First-principles data

1. GaSCl [Amm2], +0.75% biaxial strain in the (001) plane: LDA electron band mass 0.35 m0
2. 3R-silver aluminum oxide: LDA electron band mass 0.51 m0
3. hexagonal PbRbAs [P63mc]: PBEsol electron band mass 0.70 m0
4. trigonal CrLiTl2H6 [P-3m1]: MS2 electron band mass 0.60 m0
5. C3NH5I, 2D sheet, on the lattice of C3NH5Br: r2SCAN (remark: doubtful: two programs disagree under PBEsol) electron band mass 5.49 m0
6. orthorhombic silver antimony disulfide [Pnma]: r2SCAN electron band mass 0.36 m0
7. Ga2InTeSe2, 2D sheet, +3% uniaxial strain in its plane, at right angles to a shortest lattice vector, other dimensions held: SCAN electron band mass 0.16 m0
8. triclinic C14H4Se12 [P-1]: HSEsol+SOC electron band mass 2.24 m0
9. monoclinic germanium oxide [C2/m]: r2SCAN electron band mass 0.53 m0
10. rhombohedral Al2Ga3InN6 [R3], -2% biaxial strain in the (11-20) plane: PBEsol electron band mass 0.21 m0
11. orthorhombic ScGaIn4Sb6 [Pmm2]: vdW-DF (remark: doubtful: the gap is so narrow that the bands may be inverted) electron band mass 0.04 m0
12. orthorhombic Mg2TeO5 [Cmcm]: r2SCAN electron band mass 0.46 m0
13. monoclinic SnY2Te4 [Cm]: HSE06 electron band mass 0.35 m0
14. Cd2Sn2S3Se [R-3m]: r2SCAN (remark: doubtful: the gap is so narrow that the bands may be inverted) electron band mass 0.19 m0
15. Pb2ZrSnO6 [Pm]: PBEsol electron band mass 0.45 m0
16. perovskite bismuth indate [Pna21], +0.8% uniaxial strain along [010]: r2SCAN electron band mass 0.91 m0
17. triclinic C4H5N3O2 [P1], -1% uniaxial strain along [010]: SOGGA (remark: doubtful) electron band mass 2.84 m0
18. rhombohedral Ga4B3N6P [R3m]: r2SCAN (remark: doubtful) electron band mass 0.31 m0
19. 2H-LiTaS2 [P63/mmc]: PBEsol electron band mass 0.46 m0
20. monoclinic SnCaI4 [C2/m]: HSE06 electron band mass 0.40 m0
21. SrCF [C2/m]: GLLB-SC electron band mass 1.01 m0
22. monoclinic SnCdSi2O7 [C2]: r2SCAN electron band mass 0.38 m0
23. rhombohedral BiInNa2I6 [R3], -1% biaxial strain in the (0001) plane: r2SCAN (remark: doubtful) electron band mass 0.60 m0
24. tetragonal Na2CsSbSe4 [I-42m], +0.8% uniaxial strain along [100]: r2SCAN electron band mass 0.81 m0